DFT results

r2SCAN+rVV10 gives AlMe2Cl adsorbed on fluorinated rutile GeO2(110), with 5.6 terminal F and 5.6 bridging F per nm² (coverage 0.93 per nm², intact) (remark: the gap nearly closes, so it's sensitive to the cell and method; at best metastable, as a reacted form is lower in r2SCAN+rVV10) a shortest bond from adsorbate Al to surface F of 1.87 Å, a largest change in Al-C bond length on adsorption of 0.056 Å and a largest change in Al-Cl bond length on adsorption of 0.017 Å.
r2SCAN-D4//ωB97X-D3(BJ) predicts that the gas-phase dissociative ionization e⁻ + CH2OMe → CH3OCH + H⁺ + 2 e⁻ (parent molecule: methoxymethyl radical) (remark: not checked against measurements) has a thermochemical threshold energy at 0 K of 17.30 eV.
DFT-PBEsol gives the densely packed B-step with triangular microfacets on the N termination of the (111) surface of N1 Ti1 (space group Fm-3m) (unreconstructed, one layer high, from the vicinal (331) surface with terraces 6.0 Å wide, second lowest-energy edge termination in PBEsol at midway chemical potentials, whose least coordinated atom is N with 2 neighbours, with 0.33 more N atoms per period than the crystal and its terraces would have, for the N atom with 2 neighbours within 2.53 Å) an outward displacement from the bulk site (normal to the vicinal surface) of 0.01 Å and a mean change in its bond lengths from the bulk of -14.4 %.
PBE0-D3(BJ)//ωB97X-D3(BJ) predicts that gaseous HfCp(NH2)3 (name: triamido(cyclopentadienyl)hafnium) (remark: not checked against measurements; the ion is at best metastable) has an adiabatic electron affinity of -0.79 eV and an anion vertical detachment energy of 0.37 eV.